First-principles data

[r2SCAN meta-GGA] monoclinic Al3NbV2O12 in C2/m, No. 12: mass density = 3.92 g/cm^3, E_hull (compound itself excluded from the hull) = 13 meV per atom, cohesive energy = 6.29 eV/atom
[r2SCAN meta-GGA] Sr3YRhO6 in R-3c: mass density = 5.85 g/cm^3, E_hull (compound itself excluded from the hull) = -56 meV per atom, cohesive energy = 5.73 eV/atom
[r²SCAN+rVV10] orthorhombic BaAg2P4 in Fddd, No. 70: mass density = 5.03 g/cm^3, E_hull (compound itself excluded from the hull) = 138 meV per atom, cohesive energy = 3.61 eV/atom
[r2SCAN meta-GGA] tetragonal Pt4SeS3 in I-42m, No. 121: mass density = 10.23 g/cm^3, E_hull (compound itself excluded from the hull) = 21 meV per atom, cohesive energy = 4.75 eV/atom
[DFT (PBEsol)] hexagonal TiWC2 in P6_3/mmc, No. 194: mass density = 10.67 g/cm^3, N(EF) = 0.10 per eV per atom
[r²SCAN+rVV10] Ti2O3(SO4) in F222: mass density = 3.08 g/cm^3, E_hull (compound itself excluded from the hull) = 57 meV per atom, cohesive energy = 5.83 eV/atom
[DFT (PBE)] orthorhombic Pt3GeSi5 in Imm2, No. 44: mass density = 8.79 g/cm^3, E_hull (compound itself excluded from the hull) = 42 meV per atom, cohesive energy = 5.20 eV/atom, N(EF) = 0.33 per eV per atom
[r²SCAN+rVV10] Pt2TiS6 in P-31m: mass density = 5.98 g/cm^3, E_hull (compound itself excluded from the hull) = 38 meV per atom, cohesive energy = 4.72 eV/atom
[r²SCAN+rVV10] monoclinic La2C2I in C2/m, No. 12: mass density = 5.96 g/cm^3, E_hull (compound itself excluded from the hull) = 16 meV per atom, cohesive energy = 5.97 eV/atom, N(EF) = 0.40 per eV per atom
[r²SCAN+rVV10] orthorhombic HgCd2Br6 in C222, No. 21: mass density = 5.10 g/cm^3, E_hull (compound itself excluded from the hull) = 78 meV per atom, cohesive energy = 2.17 eV/atom
[r2SCAN meta-GGA] orthorhombic SrThO3 in Pnma, No. 62: mass density = 7.19 g/cm^3, E_hull (compound itself excluded from the hull) = 76 meV per atom, cohesive energy = 6.88 eV/atom; vs lab value: density = 7.07 g/cm³ (orthorhombic perovskite, theoretical density)
[r2SCAN meta-GGA] rhombohedral Th2SnTe in R-3m, No. 166: mass density = 9.05 g/cm^3, cohesive energy = 5.31 eV/atom, N(EF) = 0.756 per eV per atom
[r²SCAN+rVV10] trigonal MgMn2Sb2 in P-3m1, No. 164: mass density = 5.28 g/cm^3, E_hull (compound itself excluded from the hull) = 53 meV per atom, cohesive energy = 3.11 eV/atom
[r²SCAN+rVV10] Ba(OCN)I in Pnma: mass density = 4.39 g/cm^3, E_hull (compound itself excluded from the hull) = 50 meV per atom, cohesive energy = 5.37 eV/atom
[r²SCAN+D4] demicheleite-(Br) (BiSBr): mass density = 6.40 g/cm^3, E_hull (compound itself excluded from the hull) = -35 meV per atom; vs lab value: density = 6.83 g/cm³ (298 K, X-ray)
[r2SCAN meta-GGA] rhombohedral TmCuNiMnO6 in R3, No. 146: mass density = 7.14 g/cm^3, E_hull (compound itself excluded from the hull) = 132 meV per atom